First-principles data

Crystal  Case  Functional  Remark  Initial-state In 1s binding energy relative to the average for indium in the defect-free film [eV]  Change in the atom's initial-state In 1s binding energy on introducing the defect [eV]
amorphous form of InGaZnO4  In atom (bonded to 6 O; 2.65 Å from the defect) at an O vacancy holding two H (charge +2; as one H on metal and a hydroxyl; the missing O was bonded to 3 In and 1 Zn; nearest metals In at 1.8 Å, Zn at 2.0 Å, In at 2.4 Å, In at 2.6 Å and Ga at 3.5 Å)  r2SCAN  not checked against measurements; a learned potential made the glass; includes a lasting rearrangement of the glass; without the cell's charged background, about 0.2 eV higher per unit of positive charge; with the core hole its sign may differ  0.23  0.18